We ran ωB97M-V/SMD//B3LYP-D4 on the fourth transition state in the aqueous cleavage of the Si-O bond of SiF3-OAl(OH)3⁻ (a cluster model of a silicate of Al) by F⁻ (3 further explicit waters, etchant at 1 mol/L, associative path; at this point: Si-O breaks) (remark: continuum solvation is poor at so high a charge) and found that its Wiberg bond index (WBI) for the Si-O bond to the departing group is 0.09, its IAO partial charge of the central Si is 2.02 e and its intrinsic atomic orbital (IAO) charge of the departing oxygen is -0.96 e.

We ran ωB97M-V/SMD//B3LYP-D4 on the second transition state in the aqueous cleavage of the Si-O bond of Si(OH)3-OSi(NH2)3 (a cluster model of silicon oxynitride) by water (helped by H3PO4) (3 further explicit waters, etchant at 1 mol/L, associative path; at this point: 2 H transfers) and found that its Wiberg bond index (WBI) for the Si-O bond to the departing group is 0.37, its IAO partial charge of the central Si is 1.88 e and its intrinsic atomic orbital (IAO) charge of the departing oxygen is -0.89 e.